Calculated properties

According to r²SCAN+SOC, a HfPd2Cu(100) slab (space group I4/mmm, tetragonal) (t_film = 7.9 Å) (remark: doubtful: it includes the strain energy of another functional's geometry) has a surface energy of 2.14 J/m2.
At the GGA-PBEsol level, a Hf4CN(110) slab (space group I4_1md, tetragonal) (t_film = 8.0 Å) shows a surface energy of 2.74 J/m2.
At the GGA-PBEsol level, a PbGeTeO6(11-20) slab (space group P312, trigonal) (t_film = 7.7 Å) shows a surface energy of 0.99 J/m2.
At the HSE level, a Mo3Cr4(110) slab (space group I4/mmm, tetragonal) (t_film = 10.5 Å) (remark: doubtful: it includes the strain energy of another functional's geometry) shows a surface energy of 3.27 J/m2.
At the MS1 level, a Mg2La3In(110) slab (space group P4/mmm, tetragonal) (t_film = 8.3 Å) (remark: doubtful: it includes the strain energy of another functional's geometry) shows a surface energy of 0.79 J/m2.
At the MACE-MPA-0 (machine-learned potential) level, a B20 NiSi(001) slab (t_film = 6.7 Å) shows a surface energy of 1.25 J/m2.
At the LDA+SOC level, a LaPdMnGe2(100) slab (space group I-4m2, tetragonal) (t_film = 4.2 Å) (remark: doubtful: it includes the strain energy of another functional's geometry) shows a surface energy of 1.54 J/m2.
At the r²SCAN level, a Zr5Ga3(101) slab (space group I4/mcm, tetragonal) (t_film = 9.5 Å) shows a surface energy of 1.74 J/m2.
According to HSE12, a KBiTe2(11-20) slab (space group R-3m, rhombohedral) (t_film = 4.5 Å) (remark: doubtful: it includes the strain energy of another functional's geometry) has a surface energy of 0.17 J/m2.
According to N12-SX, a KLi2F3(100) slab (space group I4/mmm, tetragonal) (t_film = 9.4 Å) (remark: doubtful: it includes the strain energy of another functional's geometry) has a surface energy of 0.46 J/m2.
At the r²SCAN level, a TiNb4Ge3(101) slab (space group I4/mcm, tetragonal) (t_film = 11.2 Å) shows a surface energy of 1.92 J/m2.
According to EAM (force field), a WCo4Al(10-10) slab (space group P-3m1, trigonal) (t_film = 8.0 Å) has a surface energy of 2.05 J/m2.
According to GGA-PBEsol, the (100) surface of Ca2B2SiO7 (space group P-421m) (10.6 Å film) has a surface energy of 0.92 J/m2.
At the rVV10 level, the (100) surface of PdPtGe (space group I-4m2) (4.0 Å film) (remark: doubtful: it includes the strain energy of another functional's geometry) shows a surface energy of 1.29 J/m2.
According to r²SCAN+rVV10, the (0001) surface of CoNi2Al4 (space group R-3m) (19.4 Å film) has a surface energy of 1.95 J/m2.
According to PET-OMat-S (machine-learned potential), the (110) surface of Sr2CaBN3 (space group P4/mmm) (5.2 Å film) has a surface energy of 0.46 J/m2.